Calculations on Al₂Ga₂PAs₃ (Fmm2, #42) with LDA (VWN) yield a calculated energy band gap of 1.07 eV.
With HSE12+SOC, we obtain for B2 AuMg (Pm-3m) a calculated energy band gap of 0.00 eV.
Calculations on Pd₂La₂GeAs (P6̄m2, #187) (at 2 GPa) with GGA-PBEsol yield a volume per atom of 21.5 Å^3/atom.
With PET-OMAD-S (machine-learned potential), we obtain for huanzalaite (WMgO₄) (+1.6% biaxial strain in the (001) plane) a strain energy of 4.100 meV per atom and a mean in-plane stress σ∥ (positive = tensile) of 3.621 GPa.
With r2SCAN meta-GGA, we obtain for In₄ZnCdO₈ (R3m, #160) (remark: without LO-TO splitting) a highest optical phonon frequency at Γ of 634 cm^-1.
Calculations on Ti2ZnNi3Al2 (P-4m2) with HSE06 hybrid DFT yield a bulk modulus of 160 GPa.
With GGA-PBEsol, we obtain for CoCrGe (P6₃/mmc, #194) (remark: without LO-TO splitting) a highest optical phonon frequency at Γ of 300 cm^-1.
Calculations on HfLi₂O₃ (Cmmm, #65) with HSE06 hybrid DFT (remark: doubtful: two programs disagree under PBEsol) yield a calculated lowest direct band-gap energy E_dir of 6.210 eV.
With HSEsol, we obtain for Tl2ZnF4 (I4/mmm) a calculated energy band gap of 4.65 eV.
Calculations on Pd₃NiNb₄Ta₄ (I4mm, #107) with GGA-PBEsol (remark: doubtful: the k-mesh, or the interpolation on it, may be too coarse) yield a highest Γ-point phonon frequency of the simulation cell of 251.9 cm^-1.
Calculations on Sn₂In₃ (P3̄m1, #164) with HSE03 yield a calculated energy band gap of 0.00 eV.
Calculations on ZrLi₂AgNaO₄ (Cm, #8) with r2SCAN meta-GGA (remark: doubtful: the cell and its end members may not have kept one structure) yield a ΔH_mix relative to Na₂Li₂ZrO₄ (C2/m) and Ag₂Li₂ZrO₄ (C2/m) of 2.531 meV per atom.
With HISS, we obtain for BeHg3S4 (I-42m) (+1% biaxial strain in the (001) plane) a calculated energy band gap of 1.86 eV.
With HSE06 hybrid DFT, we obtain for SnNi₄Y (Cmmm, #65) a bulk modulus of 140 GPa.
Calculations on AuNbTi₂ (Fm3̄m, #225) with r2SCAN meta-GGA yield a resistivity ρ at 300 K of 21.2 μΩ-cm.
Calculations on In₃Zr (I4/mmm, #139) (-1.2% biaxial strain in the (001) plane) with DFT-LDA yield a calculated energy band gap of 0.00 eV.